Computed values

Formula, Space group, Theory, Result
LiAg2SO4F, P-42m, TPSS, hole mass (harmonic mean over directions) 1.296 m_e
cubic PdCu3N, Pm-3m, OFR2, density of states within about 0.2 eV of the Fermi level 0.100 states/eV per atom
hexagonal Zr6Al2P, P-62m, AM05, volume 19.9 Å³/atom
tetragonal SrMgAg5, I-4m2, DFT-PBEsol, density of states within about 0.2 eV of the Fermi level 0.395 states/eV per atom
tetragonal Hf2PdNi3Al2, P-4m2, DFT-HSE06, density of states within about 0.2 eV of the Fermi level 0.497 states/eV per atom
orthorhombic Al3BP3As, Pmm2, BEEF-vdW, formation energy -0.36 eV/atom
rhombohedral KRhSe2, R-3m, PBEsol+DMFT, largest lasting moment of a d shell in the paramagnet 0.000 μB; largest instantaneous moment of a d shell 1.167 μB
trigonal LaHfPd2Ga2, P-3m1, DFT-PBEsol, bulk modulus 105 GPa